ZrTiPbO2 (zirconium titanium lead oxide) (space group Cmcm) | HSE12s (remark: doubtful: the cell isn't fully relaxed) | computed bandgap: 0.0 eV
NaScRuH6 (sodium scandium ruthenium hydride) (space group F-43m) | PBEsol+DMFT | computed bandgap: 2.6 eV